Calculated properties

Compound	Functional	Remark	Result
a single Cu adatom at an A step (with a square microfacet), with Zn in every second site of its edge, of Cu(111)	transition-state theory on r²SCAN+rVV10	this method missed its lab check on barriers; the added element's arrangement is assumed; the prefactor is assumed, and may be tenfold off	push-out rate per path for descending the step at 25 °C 2.7e+07 s⁻¹; push-out rate per path for descending the step at 100 °C 2.5e+08 s⁻¹; push-out rate per path for descending the step at 250 °C 3.3e+09 s⁻¹; push-out rate per path for descending the step at 400 °C 1.4e+10 s⁻¹
single Mo adatom at a close-packed step on Mo(110) with 50% Ge in the edge row, at every other site	transition-state theory on PBEsol with r²SCAN+rVV10's prefactor	the same calculation in r2SCAN+rVV10 missed its lab check on barriers; the adatom is metastable, as it's lower once it enters or rearranges the surface; the added element's arrangement is assumed; the prefactor is assumed, and may be tenfold off	push-out rate per path for descending the step at 25 °C 2.3e+06 s⁻¹; push-out rate per path for descending the step at 100 °C 3.6e+07 s⁻¹; push-out rate per path for descending the step at 250 °C 8.4e+08 s⁻¹; push-out rate per path for descending the step at 400 °C 4.8e+09 s⁻¹
single Ru adatom at a B step of stepped Ru(0001) (triangular microfacet, every third step-edge site being Zn)	transition-state theory on RPBE with PBEsol's prefactor	the same calculation in r2SCAN+rVV10 missed its lab check on barriers; functionals disagree on its spin; the added element's arrangement is assumed; the prefactor is assumed, and may be tenfold off	push-out rate per path for descending the step at 25 °C 2.4e+09 s⁻¹; push-out rate per path for descending the step at 100 °C 1e+10 s⁻¹; push-out rate per path for descending the step at 250 °C 5.3e+10 s⁻¹; push-out rate per path for descending the step at 400 °C 1.3e+11 s⁻¹
a single Al adatom at an A step (with a square microfacet), with Ge in every second site of its edge, of Al(111)	transition-state theory on PBEsol with r²SCAN+rVV10's prefactor	the same calculation in r2SCAN+rVV10 missed its lab check on barriers; the adatom is metastable, as it's lower once it enters or rearranges the surface; the added element's arrangement is assumed; the prefactor is assumed, and may be tenfold off; only a scale, as the barrier is under 3 kT	push-out rate per path for descending the step at 250 °C 1.5e+11 s⁻¹; push-out rate per path for descending the step at 400 °C 2.9e+11 s⁻¹
a single Ag adatom at a close-packed step of Ag(100)	transition-state theory on PBEsol with r²SCAN+rVV10's prefactor	the same calculation in r2SCAN+rVV10 missed its lab check on barriers; the prefactor is assumed, and may be tenfold off	push-out rate per path for descending the step at 25 °C 360 s⁻¹; push-out rate per path for descending the step at 100 °C 34000 s⁻¹; push-out rate per path for descending the step at 250 °C 6.1e+06 s⁻¹; push-out rate per path for descending the step at 400 °C 1.1e+08 s⁻¹
single Rh adatom at an Ti-substituted A-type step of Rh(111), with every second edge atom replaced by Ti	transition-state theory on RPBE with PBEsol's prefactor	the same calculation in r2SCAN+rVV10 missed its lab check on barriers; the added element's arrangement is assumed; the prefactor is assumed, and may be tenfold off	push-out rate per path for descending the step at 25 °C 1.4e+10 s⁻¹; push-out rate per path for descending the step at 100 °C 3.9e+10 s⁻¹
Ni monomer at an A step, the kind with square microfacets, on Ni(111)	transition-state theory on RPBE	the same calculation in r2SCAN+rVV10 missed its lab check on barriers; the prefactor is assumed, and may be tenfold off	push-out rate per path for descending the step at 25 °C 310000 s⁻¹; push-out rate per path for descending the step at 100 °C 7.5e+06 s⁻¹; push-out rate per path for descending the step at 250 °C 2.8e+08 s⁻¹; push-out rate per path for descending the step at 400 °C 2.1e+09 s⁻¹
isolated Cu adatom at the B-type step (triangular microfacet) on Pt(111)	transition-state theory on PBEsol	the same calculation in r2SCAN+rVV10 missed its lab check on barriers; the prefactor is assumed, and may be tenfold off	push-out rate per path for descending the step at 25 °C 0.0076 s⁻¹; push-out rate per path for descending the step at 100 °C 6.3 s⁻¹; push-out rate per path for descending the step at 250 °C 13000 s⁻¹; push-out rate per path for descending the step at 400 °C 920000 s⁻¹
a single Ir adatom at a B step (with a triangular microfacet), with Zn in every second site of its edge, of Ir(111)	transition-state theory on r²SCAN+rVV10	this method missed its lab check on barriers; the adatom is metastable, as it's lower once it enters or rearranges the surface; the program warned about an electronic state; the added element's arrangement is assumed; the prefactor is assumed, and may be tenfold off	push-out rate per path for descending the step at 25 °C 5.7e+07 s⁻¹; push-out rate per path for descending the step at 100 °C 4.8e+08 s⁻¹; push-out rate per path for descending the step at 250 °C 5.5e+09 s⁻¹; push-out rate per path for descending the step at 400 °C 2.1e+10 s⁻¹
single Cu adatom at a B step (with a triangular microfacet) of fcc Co(111)	transition-state theory on r²SCAN+rVV10 with RPBE's prefactor	this method missed its lab check on barriers; the prefactor is assumed, and may be tenfold off	push-out rate per path for descending the step at 25 °C 4.6e+08 s⁻¹; push-out rate per path for descending the step at 100 °C 2.4e+09 s⁻¹; push-out rate per path for descending the step at 250 °C 1.5e+10 s⁻¹; push-out rate per path for descending the step at 400 °C 4.4e+10 s⁻¹
isolated Cu adatom at a close-packed step edge of Ta(110)	transition-state theory on RPBE with PBEsol's prefactor	the same calculation in r2SCAN+rVV10 missed its lab check on barriers; the prefactor is assumed, and may be tenfold off	push-out rate per path for descending the step at 25 °C 6e-06 s⁻¹; push-out rate per path for descending the step at 100 °C 0.018 s⁻¹; push-out rate per path for descending the step at 250 °C 170 s⁻¹; push-out rate per path for descending the step at 400 °C 28000 s⁻¹
lone tungsten adatom at a close-packed W(110) step	transition-state theory on RPBE with r²SCAN+rVV10's prefactor	the same calculation in r2SCAN+rVV10 missed its lab check on barriers; the prefactor is assumed, and may be tenfold off	push-out rate per path for descending the step at 25 °C 1.2e-09 s⁻¹; push-out rate per path for descending the step at 100 °C 2.1e-05 s⁻¹; push-out rate per path for descending the step at 250 °C 1.4 s⁻¹; push-out rate per path for descending the step at 400 °C 690 s⁻¹